DFT results

GGA-PBEsol gives TiV2NbO8 (Immm, No. 71) (+2.25% shear strain between [100] and [001]) a density of states within about 0.4 eV of the Fermi energy of 0.467 states/eV per atom, a spin polarization around the Fermi energy of 85.81 %, a highest spin magnetic moment among all atomic sites of 1.029 Bohr magnetons, an energy relative to the unstrained structure of 1.727 meV per atom and a shearing stress of 2.372 GPa.
r²SCAN+rVV10 predicts that Mg2Pt (P6222, No. 180) has a density of states within about 0.4 eV of the Fermi energy of 0.334 states/eV per atom.
rev-vdW-DF2 gives monoclinic MoTe2 a density of states within about 0.4 eV of the Fermi energy of 0.372 states/eV per atom.
DFT-LDA gives Sn2Si4C5Ge (Pm, No. 6) (-1% uniaxial strain along [100]) a density of states within about 0.4 eV of the Fermi energy of 0.081 states/eV per atom.
r2SCAN meta-GGA gives Co3Pt2Si10 (I4/mmm, No. 139) (-1% biaxial strain in the (100) plane) a density of states within about 0.4 eV of the Fermi energy of 0.212 states/eV per atom, an energy relative to the unstrained structure of 2.909 meV per atom and a mean biaxial stress (tension positive) of -3.300 GPa.
GGA-PBE gives CaMg14Nb (P-6m2, No. 187) (+1.6% biaxial strain in the (0001) plane, other dimensions held) a density of states within about 0.4 eV of the Fermi energy of 0.618 states/eV per atom.
GGA-PBE gives W3MoB8 (P3m1, No. 156) (+1.6% uniaxial strain along [0001], other dimensions held) a density of states within about 0.4 eV of the Fermi energy of 0.302 states/eV per atom, an energy relative to the unstrained structure of 4.798 meV per atom and a uniaxial stress (tension positive) of 10.29 GPa.
rev-vdW-DF2 gives ZrW5N6 (P-31m, No. 162) a density of states within about 0.4 eV of the Fermi energy of 0.434 states/eV per atom.
SCAN predicts that NbSiC2 (P3m1) (P3m1 order with 38% unlike pairs) has a density of states within about 0.4 eV of the Fermi energy of 0.336 states/eV per atom.
GGA-PBEsol gives Ta3Al3C5 (P63/mmc) a density of states within about 0.4 eV of the Fermi energy of 0.257 states/eV per atom.
GGA-PBE predicts that Ca2FeSbO6 (P21/m, No. 11) (+4.5% biaxial strain in the (100) plane) (remark: not the ground state; doubtful) has a density of states within about 0.4 eV of the Fermi energy of 0.160 states/eV per atom and a spin polarization around the Fermi energy of -35.50 %.
r2SCAN meta-GGA gives FeRu (Pm-3m, No. 221) (-1% biaxial strain in the (001) plane) a density of states within about 0.4 eV of the Fermi energy of 0.928 states/eV per atom and a highest spin magnetic moment among all atomic sites of 2.917 Bohr magnetons.